When NbAs (I41md) is calculated with DFT (r2SCAN), the polycrystalline shear modulus in the Voigt-Reuss-Hill approximation is 94.83 GPa, the E_Hill is 240.2 GPa, the C11 is 288.6 GPa, the C12 is 142.0 GPa, the C13 is 114.7 GPa and the C33 is 235.2 GPa.

When AgAl5Cu4 (C2/m) is calculated with PET-OMat-S (machine-learned potential), the polycrystalline shear modulus in the Voigt-Reuss-Hill approximation is 52.25 GPa, the E_Hill is 133.7 GPa, the Poisson's ratio (Hill) is 0.280, the polycrystalline longitudinal sound velocity is 5.532 km/s, the polycrystalline shear wave velocity is 3.060 km/s and the Debye characteristic temperature from elastic data is 413.5 K.

When AsGa is calculated with rSCAN, the polycrystalline shear modulus in the Voigt-Reuss-Hill approximation is 44.07 GPa, the E_Hill is 110.4 GPa, the C11 is 121.8 GPa, the C12 is 50.58 GPa and the C44 is 50.81 GPa. In the lab, it shows a shear modulus of 46.6 GPa, a Young's modulus of 120 GPa (zincblende), a C11 of 118.77 GPa (zincblende, single crystal, 298 K, adiabatic), a C12 of 54.8 GPa and a C44 of 59.5 GPa (298 K).

When Al2GaInS6 (R3) is calculated with MACE-MPA-0+D3(BJ) (machine-learned potential), the polycrystalline shear modulus in the Voigt-Reuss-Hill approximation is 34.15 GPa, the E_Hill is 91.61 GPa, the C11 is 154.0 GPa, the C12 is 81.66 GPa, the C13 is 60.15 GPa and the C33 is 155.2 GPa.

When C3CrNbTa (I4mm) is calculated with SevenNet-l3i5 (machine-learned potential), the polycrystalline shear modulus in the Voigt-Reuss-Hill approximation is 151.2 GPa, the E_Hill is 389.5 GPa, the C11 is 542.1 GPa, the C12 is 313.9 GPa, the C13 is 120.7 GPa and the C33 is 579.8 GPa.

We ran MACE-MPA-0 (machine-learned potential) on In3Ga2N4As (R3m) and found that its polycrystalline shear modulus in the Voigt-Reuss-Hill approximation is 41.24 GPa, its E_Hill is 108.3 GPa, its C11 is 158.1 GPa, its C12 is 67.15 GPa, its C13 is 61.46 GPa and its C33 is 173.6 GPa.

When TaTiCSi (R3m) is calculated with PET-OMAD-S (machine-learned potential), the polycrystalline shear modulus in the Voigt-Reuss-Hill approximation is 54.44 GPa, the E_Hill is 148.4 GPa, the C11 is 277.6 GPa, the C12 is 118.0 GPa, the C13 is 130.1 GPa and the C33 is 316.4 GPa.

When GeSiSn2 (P-4m2) is calculated with DFT-LDA, the polycrystalline shear modulus in the Voigt-Reuss-Hill approximation is 41.13 GPa, the E_Hill is 100.8 GPa, the C11 is 122.4 GPa, the C12 is 20.11 GPa and the C13 is 41.38 GPa.

When AsIn5NP3 (Imm2) is calculated with PET-OMat-S (machine-learned potential), the polycrystalline shear modulus in the Voigt-Reuss-Hill approximation is 32.25 GPa, the E_Hill is 82.62 GPa, the Poisson's ratio (Hill) is 0.281, the calculated Vickers hardness (empirical relation) is 4.871 GPa, the polycrystalline longitudinal sound velocity is 4.551 km/s and the polycrystalline shear wave velocity is 2.512 km/s.

When Hf3NbSe8 (C2/m) is calculated with PET-MAD-S 1.6 (machine-learned potential), the polycrystalline shear modulus in the Voigt-Reuss-Hill approximation is 41.95 GPa and the E_Hill is 100.2 GPa.

We ran PET-OMat-S (machine-learned potential) on AuBi2NiSn6 (P2) and found that its polycrystalline shear modulus in the Voigt-Reuss-Hill approximation is 12.96 GPa, its E_Hill is 35.69 GPa, its Poisson's ratio (Hill) is 0.377, its polycrystalline longitudinal sound velocity is 2.722 km/s, its polycrystalline shear wave velocity is 1.211 km/s and its Debye characteristic temperature from elastic data is 137.3 K.

We ran PET-OMAD-S (machine-learned potential) on Mg2Zn2SeTe3 (R3m) and found that its polycrystalline shear modulus in the Voigt-Reuss-Hill approximation is 15.34 GPa, its E_Hill is 41.16 GPa, its C11 is 69.16 GPa, its C12 is 33.05 GPa, its C13 is 28.06 GPa and its C33 is 73.60 GPa.